{"compound": "CaAgSi2", "space_group": "Cmcm, orthorhombic", "method": "r2SCAN meta-GGA", "formation energy [eV per atom]": -0.3}
{"compound": "MgZr2N3", "space_group": "Pnma, orthorhombic", "method": "r2SCAN meta-GGA", "bulk modulus [GPa]": 230}
{"compound": "Cu2In2TeS3(30-1)", "space_group": "C2, monoclinic", "method": "r2SCAN meta-GGA", "surface energy [J/m²]": 0.5}
{"compound": "Cu2GaAlS4", "space_group": "I-4, tetragonal", "method": "strained cells' stresses (r²SCAN+rVV10)", "longitudinal modulus, as AMSET was given it [GPa]": 142}